LAK on r²SCAN geometries run on InGaZnO₄ (amorphous), Zn atom (bonded to 4 O; 3.32 Å from the defect) at an O vacancy (charge +2; the missing O was bonded to 1 In and 3 Zn; nearest metals Zn at 2.0 Å, In at 2.2 Å, Zn at 2.4 Å, Zn at 2.7 Å and Zn at 3.3 Å) (remark: such values missed their lab check; a learned potential made the glass; includes a lasting rearrangement of the glass; the sign means little, as η is near 1) finished: zinc-67 quadrupolar coupling C_Q = 29.5 MHz
r²SCAN+rVV10 run on one Mn atom on free-standing monolayer 1H-WS2 with two S vacancies, one in each face and as close as they can be (remark: this method missed its lab check) finished: binding energy at the most stable site, relative to the free atom (positive = bound) = 2.85 eV, transition-state energy for penetration relative to the free atom = 1.31 eV, energy relative to bulk Mn at its deepest site = 0.61 eV, saddle-point energy for Mn permeation through the sheet, relative to bulk Mn = 4.77 eV, ΔE at the most stable site, relative to an adatom on the defect-free sheet = -2.22 eV, transition-state energy for passing through the sheet, relative to an adatom on the pristine sheet = 1.94 eV
RPBE-D3//r²SCAN+rVV10 run on NH3 adsorbed on hydroxylated tetragonal SrTiO3(001), SrO-ended, with 3.3 OH that bridge two Sr and 3.3 lattice OH per nm², coverage 0.83 per nm², intact (remark: not checked against measurements; the real surface's reconstruction is left out; the surface is metastable, as it has a lower form) finished: adsorption energy, defined as E(adsorbate/surface) − E(surface) − E(free adsorbate) = -0.63 eV
ωB97X-D3(BJ) run on the transition state of the gas-phase insertion RhCl3 + SiH2 → Rh(SiH2Cl)Cl2, singlet path, step 2 of 2 finished: length of the Rh–Cl bond that is cleaved in the reaction = 2.94 angstrom, Mayer bond order of the reaction's scissile Rh–Cl bond = 0.19, r(Rh–Si) for the bond made in the reaction = 2.21 angstrom, Rh-Si MBO (bond formed on reaction) = 1.06, r(Si–Cl) for the bond made in the reaction = 2.08 angstrom, Si-Cl MBO (bond formed on reaction) = 1.03